First-principles data

compound & case & theory & remark & emission FWHM at 0 K for electron capture in charge state +1 [eV] & photoluminescence linewidth at 0 K for recombination of a valence-band hole with the defect in charge state 0 [eV] \\
\hline
diamond cubic silicon & Rh_Si defect, M_tot = 0 μ_B at q = +1, M_tot = 1 μ_B at q = 0 & HSE06 & such values missed their lab check & 0.12 & 0.12 \\